La2NiRh4P3 (space group P-4m2) by r²SCAN → quadratic spin-wave dispersion coefficient 646 meV Å², micromagnetic exchange constant 1.1 pJ/m
BaMo2(PO4)3 (space group R-3c) by r²SCAN → quadratic spin-wave dispersion coefficient 91 meV Å², micromagnetic exchange constant 0.71 pJ/m
LaMg2Ni9 (space group R-3m) by r²SCAN → quadratic spin-wave dispersion coefficient 672 meV Å², micromagnetic exchange constant 5.4 pJ/m
4H-BaCrO3 (space group P6_3/mmc, no. 194) by r²SCAN → quadratic spin-wave dispersion coefficient 85 meV Å², micromagnetic exchange constant 1.1 pJ/m
rhombohedral copper ruthenium chloride Cu2RuCl6 (space group R-3, no. 148) by r²SCAN → quadratic spin-wave dispersion coefficient 280 meV Å², micromagnetic exchange constant 1.2 pJ/m
Rb2AlTe3O12 (space group R-3m) by r²SCAN → quadratic spin-wave dispersion coefficient 522 meV Å², micromagnetic exchange constant 0.83 pJ/m
Ag2Zn2F7 (space group Fd-3m) by r²SCAN → quadratic spin-wave dispersion coefficient 429 meV Å², micromagnetic exchange constant 1.2 pJ/m
monoclinic Rh2Pt6Cu intermetallic (space group C2/m, no. 12) by r²SCAN → quadratic spin-wave dispersion coefficient 390 meV Å², micromagnetic exchange constant 3.9 pJ/m